Q: What does r²SCAN give for Hf7Rh2B11 in P-3m1?
A: The atomic volume is 11 A^3/atom.

Task: estimate the r2SCAN+rVV10 result for a (001) slab of Ba2NbO4 in I4/mmm, tetragonal.
Answer: surface energy σ 0.6 J m⁻²

Q: What does r2SCAN+rVV10 give for ZrTa2S7 in P21/m, monoclinic?
A: The formation energy is -1.3 eV/atom.

Q: What does HSE06 give for TcO(PO4) in P4/n, tetragonal?
A: The calculated minimum direct band gap is 2.64 eV.

Q: What does r²SCAN give for NiPtO2 in R-3m?
A: The magnetic moment is 0.3 μB/atom.

Task: estimate the r²SCAN result for RhCuAs in P4/nmm, tetragonal.
Answer: atomic volume 14 A^3/atom

Q: What does r²SCAN give for Zn2Ga7As9 in Imm2, orthorhombic?
A: The theoretical density is 5.28 g/cm³, the E_hull (compound itself excluded from the hull) is 45 meV atom⁻¹, the cohesive energy is 3.06 eV/atom and the electronic density of states at the Fermi level N(E_F) is 0.29 per eV per atom.

Q: What does r2SCAN+rVV10 give for MgIn10Se10S6 in R3m?
A: The calculated band gap E_g is 0.6 eV.

Q: What does r²SCAN give for the (1-10) surface of Zr3O3N2 in P-1?
A: The ionization energy is 5.5 eV.

Q: What does r²SCAN give for a (113) slab of ordered Ta1.5Nb0.5Ni in Cmmm, orthorhombic (spin-paired calculation)?
A: The surface energy σ is 2.7 J m⁻².

Q: What does r²SCAN give for UAl4C4 in I4/m, tetragonal?
A: The rigidity modulus is 105 GPa and the E-modulus is 263 GPa.

Q: What does HSE06 give for Ni11Fe2O14 in P-1?
A: The calculated band gap E_g is 3.1 eV.

Q: What does HSE06 give for LaAcAl2O6 in Fm-3m?
A: The calculated minimum direct band gap is 5.18 eV.

Task: estimate the r2SCAN+rVV10 result for a (311) slab of LuTaOs2 in Fm-3m, cubic.
Answer: E_vac − E_F 3.6 eV

Q: What does r2SCAN+rVV10 give for PtRh2S4 in C2/m, monoclinic?
A: The magnetic moment is 0.0 μB/atom.

Task: estimate the r²SCAN result for a (010) slab of Ba24Sb7H(BO3)8 in Cm, monoclinic.
Answer: surface energy σ 1.2 J m⁻²